Computed values

Task: estimate the PW91 result for substitutional Hf on the Ti site (HfTi) (site 1 of 3) in Nb1 Si4 Ti3 (Pmmm) ((001) biaxial strain ε_∥ = +1% (ordered-cell indexing), 16.7% Hf).
Answer: N(E) within ~0.4 eV of E_F 0.588 states/eV per atom